formula, system, functional, remark, initial-state In 1s core-level binding energy shift relative to the In average in the defect-free film [eV], "initial-state contribution to the In 1s binding energy shift, referenced to the same atom with no defect present [eV]"
amorphous In-Ga-Zn oxide (In:Ga:Zn = 2:3:1), "In atom (bonded to 6 O; 2.95 Å from the defect) at interstitial H (charge -1; as a hydroxyl; nearest metals Ga at 2.5 Å, Ga at 2.7 Å, In at 2.8 Å, In at 3.0 Å and Ga at 3.2 Å)", r2SCAN, "not checked against measurements; a learned potential made the glass; it may ionize in a larger cell; metals trap two of the electrons, and in HSE06 such forms are almost never as stable as charge +1; without the cell's charged background, about 0.2 eV higher per unit of positive charge; with the core hole its sign may differ", -0.43, -0.17
amorphous-phase InGaZnO4, "In atom (with a share of the trapped electrons; neighbours O at 2.15, 2.29, 2.32 and 2.40 Å; nearest metal Zn at 2.73 Å; 2.06 Å from the defect) at an O vacancy (charge 0; the missing O was bonded to 2 In, 1 Ga and 1 Zn; nearest metals In at 2.1 Å, Zn at 2.2 Å, In at 2.3 Å, Ga at 2.4 Å and Zn at 3.3 Å)", r2SCAN, not checked against measurements; a learned potential made the glass; with the core hole its sign may differ, 0.23, -0.15
amorphous indium gallium zinc oxide with an atomic ratio of In:Ga:Zn = 4:1:1, "In atom (bonded to 5 O; 3.93 Å from the defect) at interstitial H (charge -1; as H on metal; nearest metals Zn at 1.7 Å, In at 2.1 Å, Ga at 2.2 Å, In at 3.2 Å and In at 3.7 Å)", r2SCAN, "not checked against measurements; a learned potential made the glass; usually not the lowest form at this charge; includes a lasting rearrangement of the glass; without the cell's charged background, about 0.2 eV higher per unit of positive charge; with the core hole its sign may differ", -0.06, 0.17
amorphous In-Ga-Zn oxide (In:Ga:Zn = 2:2:1), "In atom (bonded to 5 O; to 4 O without the defect; 3.76 Å from the defect) at interstitial H (charge -1; as H on metal; nearest metals Zn at 1.6 Å, In at 2.1 Å, Ga at 2.7 Å, In at 2.8 Å and In at 3.3 Å)", r2SCAN, "not checked against measurements; a learned potential made the glass; usually not the lowest form at this charge; includes a lasting rearrangement of the glass; without the cell's charged background, about 0.2 eV higher per unit of positive charge; with the core hole its sign may differ", -0.17, -0.08
amorphous InGaO_x (In/Ga = 3/1), "In atom (bonded to 4 O and 1 H; to 5 O without the defect; 1.93 Å from the defect) at an O vacancy holding one H (charge -1; as H on metal; the missing O was bonded to 2 In and 1 Ga; nearest metals In at 2.0 Å, In at 2.0 Å, In at 3.4 Å, In at 3.4 Å and In at 3.5 Å)", r2SCAN, "not checked against measurements; a learned potential made the glass; metals trap two of the electrons, and in HSE06 such forms are almost never as stable as charge +1; without the cell's charged background, about 0.2 eV higher per unit of positive charge; with the core hole its sign may differ", -0.13, -0.26
amorphous indium gallium zinc oxide with an atomic ratio of In:Ga:Zn = 1:4:1, "In atom (bonded to 5 O; 3.11 Å from the defect) at an O vacancy holding two H (charge +2; as one H on metal and a hydroxyl; the missing O was bonded to 3 Ga; nearest metals Ga at 1.8 Å, Ga at 2.4 Å, Ga at 2.8 Å, Ga at 2.9 Å and Ga at 3.1 Å)", r2SCAN, "not checked against measurements; a learned potential made the glass; without the cell's charged background, about 0.2 eV higher per unit of positive charge; with the core hole its sign may differ", 0.23, 0.61
amorphous indium gallium zinc oxide with an atomic ratio of In:Ga:Zn = 2:1:1, "In atom (with a share of the trapped electrons; neighbours O at 2.07, 2.17 and 2.18 Å; nearest metal In at 2.97 Å; 4.15 Å from the defect) at interstitial H (charge -1; as a hydroxyl; nearest metals Zn at 2.4 Å, Zn at 2.5 Å, In at 2.6 Å, In at 2.8 Å and In at 3.0 Å)", r2SCAN, "not checked against measurements; a learned potential made the glass; metals trap two of the electrons, and in HSE06 such forms are almost never as stable as charge +1; without the cell's charged background, about 0.2 eV higher per unit of positive charge; with the core hole its sign may differ", 0.23, -0.33
amorphous indium gallium zinc oxide with an atomic ratio of In:Ga:Zn = 1:1:2, "In atom (neighbours O at 2.08, 2.12, 2.17 and 2.42 Å; H at 1.73 Å; nearest metal Zn at 3.05 Å; 1.73 Å from the defect) at an O vacancy holding two H (charge 0; as two H on metals; the missing O was bonded to 3 In and 1 Zn; nearest metals In at 2.1 Å, Zn at 2.3 Å, In at 2.5 Å, In at 2.6 Å and Zn at 3.4 Å)", r2SCAN, not checked against measurements; a learned potential made the glass; includes a lasting rearrangement of the glass; with the core hole its sign may differ, 0.47, 0.07
amorphous In-Zn oxide (In:Zn = 5:1), "In atom (bonded to 5 O; 3.39 Å from the defect) at an O vacancy (charge 0; the missing O was bonded to 3 In; nearest metals In at 1.9 Å, In at 2.5 Å, In at 2.5 Å, In at 3.1 Å and In at 3.3 Å)", r2SCAN, not checked against measurements; a learned potential made the glass; it may ionize in a larger cell; with the core hole its sign may differ, -0.35, -0.04
amorphous indium gallium zinc oxide with an atomic ratio of In:Ga:Zn = 1:3:2, "In atom (bonded to 6 O; 2.42 Å from the defect) at interstitial H (charge +1; as a hydroxyl; nearest metals Zn at 2.4 Å, In at 2.4 Å, Zn at 2.5 Å, Zn at 2.7 Å and Zn at 2.7 Å)", r2SCAN, "not checked against measurements; a learned potential made the glass; without the cell's charged background, about 0.2 eV higher per unit of positive charge; with the core hole its sign may differ", 0.05, 0.36
amorphous InZnO_x (In/Zn = 1/1), "In atom (bonded to 5 O; 3.97 Å from the defect) at interstitial H (charge -1; as H on metal; nearest metals Zn at 1.7 Å, Zn at 1.8 Å, In at 2.2 Å, Zn at 3.3 Å and Zn at 3.3 Å)", r2SCAN, "not checked against measurements; a learned potential made the glass; usually not the lowest form at this charge; includes a lasting rearrangement of the glass; without the cell's charged background, about 0.2 eV higher per unit of positive charge; with the core hole its sign may differ", -0.13, -0.34
amorphous indium gallium zinc oxide with an atomic ratio of In:Ga:Zn = 1:1:4, "In atom (bonded to 5 O; to 6 O without the defect; 2.42 Å from the defect) at an O vacancy (charge +2; the missing O was bonded to 2 In and 2 Zn; nearest metals Zn at 2.4 Å, In at 2.4 Å, In at 2.4 Å, Zn at 2.9 Å and Zn at 3.4 Å)", r2SCAN, "not checked against measurements; a learned potential made the glass; without the cell's charged background, about 0.2 eV higher per unit of positive charge; with the core hole its sign may differ", 0.79, 0.40